PET-OMat-S (machine-learned potential) run on B2 AlFe, biaxial ε∥ = +1.6%, (001) plane (remark: without LO-TO splitting) finished: top optical phonon = 337 cm-1
r2SCAN+rVV10 run on Hg3SO6 (space group P3121), -1.2% biaxial strain in the (0001) plane finished: computed smallest direct gap = 1.317 eV
PBEsol run on PtRhCo2 intermetallic (space group R-3m) (remark: doubtful) finished: net moment = 1.1 μB/atom
PBE run on NiAs-type MoN, +1% [1-100] uniaxial strain finished: lattice constant a = 2.878 Å, lattice constant c = 5.666 Å, density = 9.043 g/cm³, mean distance to the nearest neighbour = 2.179 Å, shortest distance from Mo to its first shell of neighbours = 2.179 Å, longest distance from Mo to its first shell of neighbours = 2.181 Å; vs measured: unstrained MoN (hexagonal): density 9.18 g/cm³ (theoretical density)
PBEsol run on Cd3HgTe4 (space group Cm), -1.5% biaxial strain in the (010) plane finished: energy relative to the unstrained cell = 3.083 meV/atom, mean in-plane stress, positive in tension = -0.870 GPa
PBE+D3(BJ) run on AlBNSb (space group Pmm2), under 3 GPa finished: density of states within about 0.2 eV of the Fermi level = 0.234 states/eV per atom
PBEsol run on Si2CGe (space group I-42d), +2% biaxial strain in the (001) plane, other dimensions held finished: energy relative to the unstrained cell = 10.90 meV/atom, mean in-plane stress, positive in tension = 5.702 GPa
PET-OMAD-S (machine-learned potential) run on Ge2O6TaY (space group Fm-3m) finished: volume = 14 Å³/atom